Simulation summary

Formula & Symmetry & Method & Remark & min. optical phonon freq. at Γ (imag. as negative) [cm⁻¹] \\
\hline
SnMoTi & I4/mmm & DFT-PBEsol & - & 51.74 \\
Hf3N & R-3c & PET-OMAD-S (machine-learned potential) & - & 91.16 \\
TaSi2C3 & I-4m2 & PET-OMAD-S (machine-learned potential) & - & 161.2 \\
AuSr6Ba2 & Fm-3m & DFT-PBEsol & - & 32.75 \\
Cu2V3 & I4/mmm & PET-OMat-S (machine-learned potential) & - & 134.5 \\
NpYSb2 & P4/mmm & DFT-r2SCAN & doubtful & 61.34 \\
NbNiGe & I4/mmm & DFT-PBEsol & - & 121.1 \\
ZnHg2STe2 & P3m1 & Stillinger-Weber (force field) & - & 36.34 \\
Ga2InAu4 & R-3m & DFT-PBEsol & - & 35.06 \\
ScPtAl & Pnma & DFT-PBEsol & - & 51.88 \\
Al3PdNb2 & P63/mmc & DFT-PBEsol & - & 106.5 \\
AlGaCa6 & I4/mmm & DFT-PBEsol & - & 73.88 \\
Ag3MnS4 & I-42m & DFT-PBEsol & - & 27.86 \\
HgCd4Se2Te3 & R3m & PET-OMat-S (machine-learned potential) & - & 18.75 \\
ZrRa2O4 & I4/mmm & PET-MAD-S 1.6 (machine-learned potential) & - & 68.20 \\
Pt4Au5 & I4/mmm & SevenNet-l3i5 (machine-learned potential) & - & 42.01 \\
Nb5Ta8 & P-1 & DFT-PBEsol & - & 72.68 \\
SrAuAg & Pnma & DFT-PBEsol & - & 33.11 \\
Zn6TiZr5 & Cmmm & SevenNet-0 (machine-learned potential) & doubtful: it relaxed to a cell whose proportions differ from the given one's by over 8% & 47.74 \\
SnAuBa & P63/mmc & MACE-MPA-0 (machine-learned potential) & - & 34.26 \\
Mo3Ta2 & R-3m & DFT-PBEsol & - & 154.8 \\
GaAg2Ca & R-3m & DFT-PBEsol & - & 32.23 \\
In3Rh2Sc3 & P-62m & PET-OMAD-S (machine-learned potential) & - & 100.1 \\
HgNaF3 & R3c & DFT-PBEsol & - & 79.37 \\
CuNiZr2 & P21/m & DFT-PBEsol & - & 64.40 \\
NiCo2Te6 & P-31m & DFT (LDA) & - & 95.98 \\
Co2Pt5Ni3 & C2/m & DFT-PBEsol & - & 81.98 \\
Pb4CdS5 & Immm & DFT-PBEsol & - & -40.82 \\
BiCoZr3 & P21/m & DFT-PBEsol & - & 55.74 \\
BiCoTlCl6 & P312 & DFT-PBEsol & - & 20.83 \\
RaAgSF & P4/nmm & PET-MAD-S 1.6 (machine-learned potential) & - & 39.95 \\
CoFe3Mn3 & R3m & MEAM (force field) & not the ground state & 42.15 \\